DFT results

## Si (silicon), As–vacancy complex (AsSi–VSi), charge 0, spin 1/2, about Cs symmetry, nucleus: Si with 4 Si at 2.36 Å, 3.82 Å from the atom with the most spin
HSE06 results
remark: the isotropic part lacks core polarization
isotropic hyperfine constant a(²⁹Si): -27.1 MHz
axial spin-dipolar term b of the ²⁹Si A-tensor (A∥ = a$_{iso}$ + 2b): -4.87 MHz

## alpha-quartz SiO2 (space group P3221), B on Si's site, charge +1, spin 1, about C2 symmetry, nucleus: Si with 4 O at 1.59 to 1.69 Å, 1.69 Å from the atom with the most spin, mean of 2 alike
HSE06 results
remark: a lower, rearranged state exists; HSE06, which gave the structure, may spread the hole too far; the isotropic part lacks core polarization
isotropic hyperfine constant a(²⁹Si): 10.8 MHz
axial spin-dipolar term b of the ²⁹Si A-tensor (A∥ = a$_{iso}$ + 2b): -0.41 MHz

## 3C-silicon carbide, interstitial H (H$_\text{i}$), 3C polytype, charge 0, spin 1/2, about Cs symmetry, nucleus: Si with 4 C at 1.87 to 1.90 Å, 2.71 Å from the atom with the most spin, mean of 3 alike
PBEsol on HSE06 geometries results
remark: this charge is never the stable one; the cell is far too small for this state; the isotropic part lacks core polarization
isotropic hyperfine constant a(²⁹Si): -5.49 MHz
axial spin-dipolar term b of the ²⁹Si A-tensor (A∥ = a$_{iso}$ + 2b): -0.48 MHz

## β-silicon nitride (space group P6$_{3}$/m, no. 176), C–P complex (CN–PSi), charge -1, spin 1/2, on the N site with 3 Si at a mean 1.74 Å, about Cs symmetry, nucleus: Si with 4 N at 1.71 to 1.74 Å, 5.87 Å from the atom with the most spin, mean of 2 alike
DD-PBE0 on HSE06 geometries results
remark: this charge is never the stable one; the isotropic part lacks core polarization
isotropic hyperfine constant a(²⁹Si): -15.7 MHz
axial spin-dipolar term b of the ²⁹Si A-tensor (A∥ = a$_{iso}$ + 2b): -0.85 MHz

## zinc-blende GeSi, P–vacancy complex (PGe–VSi), an ordered alloy, charge -1, spin 1, about C3v symmetry, nucleus: Si with 4 Ge at 2.40 to 2.43 Å, 2.43 Å from the atom with the most spin, mean of 6 alike
r2SCAN on HSE06 geometries results
remark: the ground state is unsure; the isotropic part lacks core polarization
isotropic hyperfine constant a(²⁹Si): -18.5 MHz
axial spin-dipolar term b of the ²⁹Si A-tensor (A∥ = a$_{iso}$ + 2b): -3.16 MHz